With PET-OMat-S (machine-learned potential), we obtain for BaMnPb₂ in I4/mmm (remark: not the ground state) a formation energy from the elements of -0.1 eV atom⁻¹.

With LAK, we obtain for Ti₄Ge₃C in P4̄3m (remark: doubtful: it includes the strain energy of another functional's geometry) a formation energy from the elements of 0.3 eV atom⁻¹.